Simulation summary

Calculations on TiTa5 in Cmmm with r²SCAN yield a states at the Fermi level of 1.30 per eV per atom.
Calculations on MgPd2Au3 in P-1 with r²SCAN yield a states at the Fermi level of 0.31 per eV per atom.
Calculations on LaAg8Te6 in R-3 with r2SCAN+rVV10 yield a states at the Fermi level of 0.35 per eV per atom.
With r²SCAN, we obtain for Pt4Sn12Bi in Im-3 a states at the Fermi level of 0.59 per eV per atom.
With r²SCAN, we obtain for Mo2Ga5 in P4/mbm a states at the Fermi level of 0.47 per eV per atom.
With r²SCAN, we obtain for Sr2Ag3GaSn4 in P-4m2 a states at the Fermi level of 0.27 per eV per atom.
With r2SCAN+rVV10, we obtain for La3IrS2 in I4/mmm a states at the Fermi level of 0.60 per eV per atom.
With r2SCAN+rVV10, we obtain for CdSnSbAs in Cc a states at the Fermi level of 0.003 per eV per atom.